{"compound": "PdPtFe₂", "space_group": "P4/mmm, tetragonal", "method": "DFT (PBE)", "density of states within about 0.2 eV of the Fermi level [states/eV per atom]": 0.659, "mean Fermi velocity [10⁵ m/s]": 4.665, "spin polarisation near the Fermi level [%]": -51.88, "largest spin moment on one atom [μB]": 2.948}
{"compound": "ZrHfS₄", "space_group": "P2/m, monoclinic", "system": "+2% (100) biaxial strain", "method": "PBE+D3(BJ)", "hole mass (harmonic mean over directions) [m_e]": 0.671, "energy relative to the unstrained cell [meV/atom]": 8.513, "mean in-plane stress, positive in tension [GPa]": 3.037}
{"compound": "HfTa2C2Si", "space_group": "P3m1", "system": "+4.5% shear strain between [0001] and [1-100]", "method": "DFT-LDA", "density of states within about 0.2 eV of the Fermi level [states/eV per atom]": 0.419}
{"compound": "ZrNCl", "system": "sheet, +1.2% biaxial strain in its plane", "method": "HSE06@PBE", "computed band gap [eV]": 3.0}
{"compound": "Zn4S3Se", "space_group": "P3m1", "method": "r2SCAN meta-GGA", "volume [Å³/atom]": 20}
{"compound": "Co₃NiLi₂O₈", "space_group": "R3m, rhombohedral", "system": "at p = 3 GPa", "method": "MACE-MPA-0 (machine-learned potential)", "volume [Å³/atom]": 9}
{"compound": "double perovskite IrCaBa₂O₆", "method": "DFT (PBE)", "formation energy [eV/atom]": -2.2}
{"compound": "CoGe", "space_group": "P213", "system": "on the lattice of CoSi", "method": "DFT (PBE)", "lowest optical phonon at the zone centre (negative if imaginary) [cm⁻¹]": 166.8}